Calculated properties

## one additional Ag atom in an amorphous SiOₓ network with x = 1.5, charge +1, mean over cells
r2SCAN results
remark: the glass is a bond-switching model
total spin magnetic moment at the top of the migration barrier: 0.0 μ_B
d_NN(Ag) at the migration transition state: 2.29 Å
deformation energy of the glass at the diffusion transition state: 0.33 eV

## H_i near the SiO2/4H-SiC(0001) and (000-1) interfaces (structure model 3), 5.0 Å into the amorphous SiO2 from interface 1, the Si face, (0001), of 4H-SiC against SiO2, bonded to 1 O at charge +1, bonded to 1 Si at charge -1
HSE06 results
remark: one site in one model
net magnetic moment (spin only) in charge state 0: 1 μ_B
IAO atomic charge of H for the defect in charge state 0: 0.01 e
Hirshfeld spin on the main spin-bearing atom, H, q = 0: 0.87 μ_B

## N_O point defect close to the interface of amorphous SiO2 on amorphous InGaZnO4, 5.5 Å into the amorphous SiO2 from interface 1, at a site bonded to 2 Si
HSE06 results
remark: one site in one model
net magnetic moment (spin only) in charge state +1: 0.00 μ_B
shortest bond distance from the N atom, to a neighbouring O, charge state +1: 1.550 Å
IAO atomic charge of N for the defect in charge state +1: -0.65 e

## interstitial chlorine near the interface of SiO2 on Si3N4, 2.5 Å into the amorphous SiO2 from interface 2, bonded to 1 N at charge +1, bonded to 1 Si at charge -1
HSE06 results
remark: one site in one model; its depth differs with its charge
net magnetic moment (spin only) in charge state +1: 0.00 μ_B
shortest bond distance from the Cl atom, to a neighbouring N, charge state +1: 1.773 Å
IAO atomic charge of Cl for the defect in charge state +1: 0.21 e

## N_O point defect close to the interface of amorphous Al2O3 on amorphous InGaZn4O7, 2.3 Å into the amorphous Al2O3 from interface 1, at a site bonded to 4 Al
HSE06 results
remark: one site in one model
net magnetic moment (spin only) in charge state +5: 0.00 μ_B
shortest bond distance from the N atom, to a neighbouring O, charge state +5: 1.216 Å
IAO atomic charge of N for the defect in charge state +5: 0.40 e

## interstitial H in the near-interface region of the HfO2/GaN(0001) system, 0.1 Å into the GaN from interface 2, the N face, (000-1), of GaN against HfO2, bonded to 1 N at charge +1, bonded to 3 Hf at charge -1
HSE06 results
remark: one site in one model; the H stays a proton, with its electrons on the stack's own atoms
net magnetic moment (spin only) in charge state 0: 1 μ_B
shortest bond distance from the H atom, to a neighbouring N, charge state 0: 1.025 Å
IAO atomic charge of H for the defect in charge state 0: 0.27 e
Hirshfeld spin on the main spin-bearing atom, Hf, q = 0: 0.33 μ_B

## interstitial O near the a-Al2O3/a-InGa3Zn2O8 interface, 2.4 Å into the amorphous Al2O3 from interface 1, bonded to 3 Al + 1 O at charge 0, bonded to 4 Al at charge -2
HSE06 results
remark: one site in one model
net magnetic moment (spin only) in charge state -1: 1 μ_B
shortest bond distance from the O atom, to a neighbouring Al, charge state -1: 1.827 Å
IAO atomic charge of O for the defect in charge state -1: -0.56 e
Hirshfeld spin on the main spin-bearing atom, O, q = -1: 0.66 μ_B

## a Si vacancy with added H near the interface of Si2N2O on Si(001), 3.5 Å into the Si from interface 1
HSE06 results
remark: one site in one model
net magnetic moment (spin only) in charge state -2: 1 μ_B
shortest bond distance from the H atom, to a neighbouring Si, charge state -2: 1.490 Å
IAO atomic charge of H for the defect in charge state -2: -0.06 e
Hirshfeld spin on the main spin-bearing atom, Si, q = -2: 0.29 μ_B

## isolated Pt adatom on an unsupported GaSe monolayer
HSE06 results
remark: such sites, shapes and spins missed their lab check
net magnetic moment from spin at q = +1: 1 μ_B
distance from Pt to the nearest Se atom, charge state q = +1: 2.29 Å
q_Bader(Pt), charge state +1: -0.39 e
net magnetic moment from spin at q = 0: 0.0 μ_B
distance from Pt to the nearest Ga atom, charge state q = 0: 2.32 Å
q_Bader(Pt), charge state 0: -0.48 e

## V_O complex with 2 N replacing 2 neighboring O, near the a-ZrO2/a-Al2O3 interface, 0.1 Å into the amorphous Al2O3 from interface 1
HSE06 results
remark: one site in one model; involves a charge at which two N have bonded as N2 or its anion
net magnetic moment (spin only) in charge state +4: 0.00 μ_B

## near-interface V_O–F complex for Al-doped HfO2/SiO2 on Si(001), 0.5 Å into the amorphous SiO2 from interface 2, the first interface of SiO2 with HfO2
HSE06 results
remark: one site in one model
net magnetic moment (spin only) in charge state +1: 0.00 μ_B
shortest bond distance from the F atom, to a neighbouring Si, charge state +1: 1.581 Å
IAO atomic charge of F for the defect in charge state +1: -0.54 e

## interstitial H near the interface of amorphous HfO2 on monolayer WSe2, 5.6 Å into the amorphous HfO2 from interface 2, bonded to 1 O at charge +1, bonded to 3 Hf at charge -1
HSE06+D3(BJ) results
remark: one site in one model
net magnetic moment (spin only) in charge state 0: 1 μ_B
shortest bond distance from the H atom, to a neighbouring Hf, charge state 0: 2.370 Å
IAO atomic charge of H for the defect in charge state 0: 0.02 e
Hirshfeld spin on the main spin-bearing atom, H, q = 0: 0.52 μ_B

## In_Hf point defect close to the interface of amorphous HfO2 on amorphous InGa3Zn2O8, 0.4 Å into the amorphous HfO2 from interface 1, at a site bonded to 6 O
HSE06 results
remark: one site in one model
net magnetic moment (spin only) in charge state +1: 0.00 μ_B
shortest bond distance from the In atom, to a neighbouring O, charge state +1: 2.016 Å
IAO atomic charge of In for the defect in charge state +1: 1.15 e

## one Cl atom + pristine 1L-MoS2 (1H phase, no substrate), where it lands
RPBE-D3(0) on r2SCAN+rVV10 geometries results
total magnetic moment μ_tot (spin contribution): 1 μ_B

## near-interface V_O in an Al2O3/SiO2/Si(001) heterostructure, 2.2 Å into the amorphous SiO2 from interface 3, the second interface of SiO2 with Al2O3, at a site bonded to 1 Al + 1 Si
HSE06 results
remark: one site in one model
net magnetic moment (spin only) in charge state 0: 0.00 μ_B
shortest Si-Al distance across the vacancy in charge state 0: 2.41 Å

## adsorbed Pd atom (Pd_ad) on free-standing monolayer 1T-ZrS2
HSE06 results
remark: such sites, shapes and spins missed their lab check
net magnetic moment from spin at q = +2: 2 μ_B
distance from Pd to the nearest S atom, charge state q = +2: 2.36 Å
out-of-plane height of Pd above the monolayer's outer atomic plane in the +2 charge state: 1.19 Å
q_Bader(Pd), charge state +2: 0.53 e
net magnetic moment from spin at q = +1: 1 μ_B
distance from Pd to the nearest S atom, charge state q = +1: 2.34 Å

## an O vacancy near the interface of amorphous Al2O3 on ZnO(11-20), 4.2 Å into the amorphous Al2O3 from interface 2, at a site bonded to 3 Al
HSE06 results
remark: one site in one model
net magnetic moment (spin only) in charge state +1: 1 μ_B
minimum Al–Al distance across the vacancy (q = +1): 3.20 Å
Hirshfeld spin on the main spin-bearing atom, Al, q = +1: 0.35 μ_B

## O vacancy with 2 N in place of 2 O beside it near the interface of orthorhombic Hf0.5Zr0.5O2(100) on amorphous Al2O3, 0.0 Å into the amorphous Al2O3 from interface 1
HSE06 results
remark: one site in one model; the defect moves or rebonds away from this site
net magnetic moment (spin only) in charge state 0: 0.00 μ_B

## nitrogen on the oxygen site near the interface of SiO2 on polar-face Al0.25Ga0.75N, 5.5 Å into the amorphous SiO2 from interface 2, the N face, (000-1), of Al0.25Ga0.75N against SiO2, at a site bonded to 2 Si
HSE06 results
remark: one site in one model
net magnetic moment (spin only) in charge state +3: 0.00 μ_B
shortest bond distance from the N atom, to a neighbouring O, charge state +3: 1.191 Å
IAO atomic charge of N for the defect in charge state +3: -0.11 e

## O-deficient site (V_O) with added H close to the a-Al2O3/a-SiO2 interface, 1.2 Å into the amorphous Al2O3 from interface 2
HSE06 results
remark: one site in one model
net magnetic moment (spin only) in charge state -1: 0.00 μ_B
shortest bond distance from the H atom, to a neighbouring Al, charge state -1: 1.616 Å
IAO atomic charge of H for the defect in charge state -1: -0.26 e

## Ga vacancy with added 2 H near the interface of Si3N4 on the polar faces of Al0.25Ga0.75N, 3.2 Å into the Al0.25Ga0.75N from interface 1, the metal face, (0001), of Al0.25Ga0.75N against Si3N4
HSE06 results
remark: one site in one model
net magnetic moment (spin only) in charge state -1: 0.00 μ_B

## In on Al's site near the interface of Al2O3 on As-terminated In0.5Ga0.5As(001), 0.4 Å into the amorphous Al2O3 from interface 1, the upper As-terminated (001) face of In0.5Ga0.5As against Al2O3, at a site bonded to 4 O
HSE06 results
remark: one site in one model
net magnetic moment (spin only) in charge state 0: 0.00 μ_B
shortest bond distance from the In atom, to a neighbouring O, charge state 0: 2.055 Å
IAO atomic charge of In for the defect in charge state 0: 0.96 e

## vacant Ga site near the interface of pseudomorphic Al0.25Ga0.75N on GaN(0001), 1.6 Å into the GaN from interface 2, the N face, (000-1), of GaN against Al0.25Ga0.75N, at a site bonded to 4 N
HSE06 results
remark: one site in one model; a broken-symmetry spin state
net magnetic moment (spin only) in charge state +1: 0.00 μ_B
minimum N–N distance across the vacancy (q = +1): 3.59 Å
Hirshfeld spin on the main spin-bearing atom, N, q = +1: 0.76 μ_B

## Zn on In's site beside a vacancy of Se in free-standing monolayer InSe
HSE06 results
remark: such sites, shapes and spins missed their lab check
net magnetic moment from spin at q = +1: 0.0 μ_B
distance from Zn to the nearest Se atom, charge state q = +1: 2.43 Å
q_Bader(Zn), charge state +1: 0.52 e
net magnetic moment from spin at q = 0: 1 μ_B
distance from Zn to the nearest Se atom, charge state q = 0: 2.44 Å
q_Bader(Zn), charge state 0: 0.51 e

## In_As near the HfO2/InAs(001) interface with In termination of the InAs, 5.0 Å into the InAs from interface 2, the lower cation-terminated (001) face of InAs against HfO2, at a site bonded to 4 In
HSE06 results
remark: one site in one model
net magnetic moment (spin only) in charge state 0: 0.00 μ_B
d(In–In), shortest bond of the In atom, q = 0: 2.703 Å
IAO atomic charge of In for the defect in charge state 0: -0.14 e

## N_O point defect close to the interface of amorphous Al2O3 on amorphous InGaZnO4, 5.2 Å into the amorphous Al2O3 from interface 2, at a site bonded to 3 Al
HSE06 results
remark: one site in one model
net magnetic moment (spin only) in charge state +4: 1 μ_B
shortest bond distance from the N atom, to a neighbouring O, charge state +4: 1.275 Å
IAO atomic charge of N for the defect in charge state +4: 0.15 e
Hirshfeld spin on the main spin-bearing atom, N, q = +4: 0.57 μ_B

## interstitial H near the interface of SiO2 on Si0.5Ge0.5(001) strained to Si, 0.9 Å into the amorphous SiO2 from interface 2, bonded to 1 O at charge +1, bonded to 1 Si at charge -1
HSE06 results
remark: one site in one model
net magnetic moment (spin only) in charge state +1: 0.00 μ_B
shortest bond distance from the H atom, to a neighbouring O, charge state +1: 0.972 Å
IAO atomic charge of H for the defect in charge state +1: 0.44 e

## near-interface In–H complex (In on the Si site) in HfO2/Si(001), 3.0 Å into the Si from interface 1, the upper (001) face of Si against HfO2
HSE06 results
remark: one site in one model; its depth differs with its charge
net magnetic moment (spin only) in charge state 0: 0.00 μ_B

## isolated O2 molecule on unsupported graphene perforated by a one-ring, six-atom pore, dissociated and chemisorbed
r2SCAN+rVV10 results
remark: one such state, which may not be the lowest
total magnetic moment μ_tot (spin contribution): 0.00 μ_B
max. antiparallel local moment (PAW sphere, absolute value): 0.56 μ_B
μ_max (PAW sphere): 0.56 μ_B

## C on Hf's site near the interface of monoclinic HfO2(001) on amorphous SiO2, 0.4 Å into the monoclinic HfO2 from interface 2, at a site bonded to 7 O
HSE06 results
remark: one site in one model; its depth differs with its charge
net magnetic moment (spin only) in charge state -2: 0.00 μ_B
shortest bond distance from the C atom, to a neighbouring O, charge state -2: 1.260 Å
IAO atomic charge of C for the defect in charge state -2: 0.27 e

## one Si atom on free-standing h-BN monolayer with a V_4 pore (one N plus three neighbours removed) whose 6 rim atoms each bond one H, where it lands
rev-vdW-DF2 on r2SCAN+rVV10 geometries results
total magnetic moment μ_tot (spin contribution): 2 μ_B

## near-interface P–H complex (P on the Si site) in Si4O5N2/Si(001), 3.5 Å into the Si from interface 1
HSE06 results
remark: one site in one model
net magnetic moment (spin only) in charge state +1: 1 μ_B
Hirshfeld spin on the main spin-bearing atom, P, q = +1: 0.38 μ_B